DFT results

formula	symmetry	method	position of the lowest unoccupied 4f level (r2SCAN+U) [eV]	energy position of the topmost occupied 4f state from r²SCAN+U [eV]
Eu2 N1 O3 P1	P-1	r2SCAN+U, with Eu²⁺ and U = 5 eV	11.4	1.0
B1 Br1 Eu2 H6	Pmm2	r2SCAN+U, with Eu²⁺ and U = 5 eV	11.3	0.9
Eu2 F2 S1	P-3m1	r2SCAN+U, with Eu²⁺ and U = 5 eV	11.9	1.4
LiEuAlF6	F-43m	r2SCAN+U, with Eu²⁺ and U = 5 eV	14.8	3.8
NaEuGaF6	P3	r2SCAN+U, with Eu²⁺ and U = 5 eV	15.3	4.4
europium thiosilicate	P2_1	r2SCAN+U, with Eu²⁺ and U = 5 eV	10.7	0.5
europium gallium oxide EuGa2O4	C222_1	r2SCAN+U, with Eu²⁺ and U = 5 eV	13.0	2.4
barium europium oxide Ba2EuO3	Cmcm	r2SCAN+U, with Eu²⁺ and U = 5 eV	12.0	1.5
rock-salt europium(II) sulfide	Fm-3m	r2SCAN+U, with Eu²⁺ and U = 5 eV	11.2	1.0
As2 Eu3 O6	R-3m	r2SCAN+U, with Eu²⁺ and U = 5 eV	11.8	1.8
Eu2GeSe4	P21	r2SCAN+U, with Eu²⁺ and U = 5 eV	9.9	-0.3
lithium europium fluoride LiEuF3	Pnma	r2SCAN+U, with Eu²⁺ and U = 5 eV	15.1	4.3
CaEu2(PO4)2	R-3m	r2SCAN+U, with Eu²⁺ and U = 5 eV	13.0	2.3
B1 Eu1 Ga1 O4	P6_3	r2SCAN+U, with Eu²⁺ and U = 5 eV	12.5	2.0
europium fluorobromide	Pnma	r2SCAN+U, with Eu²⁺ and U = 5 eV	12.7	2.1
B1 Eu1 In1 S3	C2/m	r2SCAN+U, with Eu²⁺ and U = 5 eV	9.4	-0.7